LAK on r2SCAN geometries predicts that an O atom (bonded to 1 In and 2 Ga; to 2 In and 1 Ga without the defect; 3.68 Å from the defect) at interstitial H (charge +1; as a hydroxyl; nearest metals Ga at 2.4 Å, Ga at 2.5 Å, Ga at 2.9 Å, Ga at 2.9 Å and In at 3.4 Å) in amorphous In-Ga-Zn oxide (In:Ga:Zn = 2:3:1) (remark: such values missed their lab check; a learned potential made the glass) has a quadrupole coupling C_Q of ¹⁷O of -4.30 MHz.